Calculated properties

With hybrid DFT (HSE06), we obtain for Sb on Sn's site in rutile SnO2 [P42/mnm] (charge +1) a distance from Sb to O (the 4 nearest O) of 1.99 Å, a stretching force constant between Sb and O (the 4 nearest O) of 10.4 eV/Å², a distance from Sb to O (the 5th to 6th nearest O) of 1.99 Å and a stretching force constant between Sb and O (the 5th to 6th nearest O) of 9.6 eV/Å².
Calculations on Sb on Al's site in alpha-Al2O3 [R-3c] (neutral) with DFT (PBEsol) yield a distance from Sb to O (the 3 nearest O) of 2.10 Å, a stretching force constant between Sb and O (the 3 nearest O) of 7.9 eV/Å², a distance from Sb to O (the 4th to 6th nearest O) of 2.26 Å and a stretching force constant between Sb and O (the 4th to 6th nearest O) of 2.5 eV/Å².